First-principles data

compound & symmetry & system & method & remark & result \\
\hline
amorphous InGaZnO_x (In/Ga/Zn molar ratio 3/2/1) & - & O atom (bonded to 3 In; 3.47 Å from the defect) at interstitial H (charge -1; as a hydroxyl; nearest metals Ga at 2.3 Å, Ga at 2.5 Å, In at 2.6 Å, In at 3.1 Å and In at 3.2 Å) & DFT-r2SCAN & such values missed their lab check; a learned potential made the glass; metals trap two of the electrons, and in HSE06 such forms are almost never as stable as charge +1; includes a lasting rearrangement of the glass & quadrupole coupling C_Q of ¹⁷O 5.44 MHz; field-gradient asymmetry η 0.61 \\
HfZrO4 & Pc & N on O's site next to Ta on Hf's site, polar orthorhombic phase, Hf and Zr in alternate (001) planes, charge -1, spin 1/2, on the O site with 2 Hf and 2 Zr at a mean 2.19 Å, about C1 symmetry, nucleus: O with 1 Hf at 2.13 Å, 2 Zr at 2.13 to 2.19 Å and 1 Ta at 2.24 Å, 2.24 Å from the atom with the most spin & DFT-HSE06 & - & isotropic ¹⁷O hyperfine coupling a 0.00 MHz; axial ¹⁷O hyperfine coupling b (A∥ = a + 2b) -4.22 MHz; quadrupole coupling eQVzz/h of ¹⁷O 0.65 MHz; field-gradient asymmetry η 0.81; net spin on the atom (in its Voronoi cell) 0.044 electrons; net p spin on the atom (in its PAW sphere) 0.010 electrons \\
α-cristobalite SiO2(101) slab with single (Q3) silanols at a coverage of 4.9 nm⁻² & - & N atom (in CuH3N2; bonded to 2 H and N; donating an H bond to O) of the adsorbed product of the step O-Cu(hfac)* + N2H4 → O-Cu(NHNH2)* + Hhfac (earlier: Cu(hfac)2 binds at O-H and loses hfac as Hhfac), θ = 0.61 nm⁻² & PBEsol ΔSCF on r²SCAN+rVV10 geometries & not checked against measurements; the product may have lower forms & core-level N 1s binding-energy shift (relative to N bonded to 2 H and N in gaseous N2H4) 0.26 eV \\
wurtzite Zn0.67Mg0.33O with Na on 8.33% of the cation sites and compensating vacancies on 4.17% of the O sites & - & stress-free, one quasi-random Zn28Mg16Na4O46 cell, lowest unconstrained path found for polarization reversal in 48 formula units & r²SCAN+rVV10 & - & volume per cation site (at the transition state) 23.19 Å³; c/a ratio (at the transition state) 1.354; theoretical band gap (at the transition state) 1.59 eV \\
the gas-phase dissociative electron attachment e⁻ + Sc(SMe)3 → Sc(SMe)2 + SMe⁻ & - & - & PBE0-D3(BJ)//ωB97X-D3(BJ) & not checked against measurements & thermochemical threshold energy at 0 K 2.06 eV \\
cubic Sc2O3 & Ia-3 & Pd on Sc's site, on the 8a site with 6 O neighbours at a mean 2.12 Å, with the pure elements as reservoirs & r²SCAN with HSE06 band edges & not checked against measurements & formation energy with Fermi level in mid gap 9.00 eV; most stable charge with Fermi level in mid gap -1 e \\
InGaZnO4 (space group R3m) with 4% Ge substitution on the Ga sublattice (4.9×10²⁰ cm⁻³) & - & ordered uncharged dopants in a crystal with separate gallium and zinc layers, r2SCAN-optimized lattice of the undoped material, spin-orbit effects ignored & LAK on r²SCAN geometries & not checked against measurements & shift of the valence band edge on doping (aligned at the host's cores) -0.018 eV; spectral weight kept by the valence band edge 97 %; share of the valence band edge on Ge 0.0 %; shift of the conduction band edge on doping (aligned at the host's cores) -0.054 eV; spectral weight kept by the conduction band edge 99 %; share of the conduction band edge on Ge 1.5 % \\
Si-terminated IrSi(011) with one Ir atom 0.8 Å below the surface replaced by H & - & cell axes b < a < c, H displaced to one side of the vacancy, counting the cost of forming it & RPBE on rescaled rev-vdW-DF2 geometries & the same calculation in rev-vdW-DF2 missed its lab check on pure metals; metastable, as the impurity lies lower away from the site & substitution energy (H taken from gaseous ½ H2, Ir returned to solid Ir) 1.33 eV; segregation energy (from the like site 3.5 Å deep, negative if this site is favored) -0.29 eV \\
A-La2O3 & - & Fe_La, charge 0, spin 5/2, about C3v symmetry, nucleus: La with 7 O at 2.33 to 2.74 Å, 3.36 Å from the atom with the most spin, mean of 3 alike & PBEsol on HSE06 geometries & hardly checked against measurements for such a metal; the isotropic part lacks core polarization & isotropic ¹³⁹La hyperfine coupling a 8.54 MHz; axial ¹³⁹La hyperfine coupling b (A∥ = a + 2b) 1.09 MHz \\
amorphous Ga-Zn oxide (Ga:Zn = 1:2) & - & Zn atom (bonded to 4 O; 3.24 Å from the defect) at interstitial H (charge -1; as a hydroxyl; nearest metals Ga at 2.5 Å, Zn at 2.6 Å, Zn at 2.7 Å, Zn at 2.8 Å and Ga at 2.8 Å) & DFT-r2SCAN & such values missed their lab check; a learned potential made the glass; metals trap two of the electrons, and in HSE06 such forms are almost never as stable as charge +1; the sign means little, as η is near 1 & quadrupole coupling C_Q of ⁶⁷Zn -16.4 MHz; field-gradient asymmetry η 0.92 \\
VN & P-6m2 & interstitial Ga & DFT-r2SCAN & not checked against measurements & solution energy (against bulk Ga) 10.75 eV \\
a shorted capacitor of polar (Pca21) HfO2 (001) between Ti-ended TiN(111) electrodes & - & 8 cation planes thick, rock-salt TiN strained to fit the film, abrupt single-domain model, polarization counted from cubic fluorite, with 1 O removed for each outermost cation at its top interface, polarized toward the top interface & PBEsol with a finer k-mesh on r²SCAN+rVV10 geometries & not checked against measurements; an energy is sensitive to spin; includes any change in the interface's reconstruction & energy change from the stoichiometric interface (relative to O2 at 0 K, uncorrected) 5.27 eV per O removed \\
SiH3Cl* → SiH2Cl* + H* over Si-terminated tetragonal MoSi2(112) in the presence of 2.4 (CH3)3CN per nm² & - & slab cell with a surface area of 1.65 nm² & harmonic transition-state theory on RPBE//rev-vdW-DF2 & - & log10 of the backward rate constant in s⁻¹ (300 °C, per site at unit coverages) 0.1; log10 of the reaction probability per collision from the gas (300 °C, if the layer doesn't block it) -15.5 \\
reaction Ni(dmap)2* → Ni(CH3N(CH3)CHCH(CH3)O)(dmap)* + H* on Ni/Si-terminated NiSi(111) precovered with 3.9 I per nm² & - & 1.54 nm² cell, dmap: 1-dimethylamino-2-propoxide & RPBE//rev-vdW-DF2 & the barrier may be far too high, as the path may not begin at the reactant's lowest pose; the layer rearranges into a higher form than its reference, and a lower one may exist; the clean surface was searched harder than the layer & energy of the transition state less that on the clean surface, both relative to the gas 2.00 eV \\
low-density amorphous InGaZnO4 (5.24 g/cm³) & - & Ga atom (neighbours O at 1.83, 1.83 and 1.84 Å; nearest metal Zn at 2.89 Å; 1.68 Å from the defect) with the most spin in its sphere at an O vacancy with one H 2.5 Å away (charge 0; as H on metal; the missing O was bonded to 1 Ga and 2 Zn; the metals nearest to the vacant site are Ga at 1.7 Å, Zn at 1.8 Å, Zn at 2.2 Å, Ga at 3.5 Å and Zn at 3.6 Å) & DFT-r2SCAN & not checked against measurements; a learned potential made the glass; this method's Ga and In couplings were 30 to 70% too small in two measured radicals; the isotropic part lacks core polarization; this form is never the stable one in HSE06 & isotropic ⁶⁹Ga hyperfine coupling 1025 MHz; principal ⁶⁹Ga hyperfine value (smallest in size) 967 MHz; principal ⁶⁹Ga hyperfine value (middle in size) 968 MHz; principal ⁶⁹Ga hyperfine value (largest in size) 1140 MHz \\
amorphous phase of TiSi2O6 & - & one He atom & rev-vdW-DF2 on r²SCAN+rVV10 geometries & not checked against measurements; a learned potential made the glass; in some cells counted from a lower form of the glass & barrier to diffusion (highest point of the easiest path through the glass, relative to the lowest site, median over 5 cells) 0.37 eV \\